DFT results

Q: What does r²SCAN shifted to the HSE06 gap give for NaTlGeF₆ (P312)?
A: The onset of direct absorption at 1 per μm is 6.44 eV, the theoretical onset above band gap is 0.17 eV, the onset of direct absorption at 10 per μm is 6.64 eV, the direct absorption at 589 nm is 0.00 per μm and the efficiency of an ideal solar cell 0.5 μm thick by direct absorption is 0.0 %.

Q: What does DFT (r2SCAN) give for Ca₂La₃Pt₂ (C2/m)?
A: The field gradient Vzz (Ca) is 2.78 ×10²¹ V/m², the field gradient's asymmetry (Ca) is 0.07, the quadrupole coupling size (Ca) is 2.74 MHz and the highest NQR line (Ca) is 0.587 MHz.

Task: estimate the r²SCAN shifted to the HSE06 gap result for AgIn(SeO₃)₂ (Pnma).
Answer: refractive index at long wavelengths 1.89, electronic permittivity 3.57, refractive index at 589 nm 1.92, birefringence at long wavelengths 0.092, birefringence at 589 nm 0.100 and Abbe number 37

Task: estimate the hybrid DFT (HSE06) result for RbNaHfF₆ (P3̄1c).
Answer: theoretical band gap 9.2 eV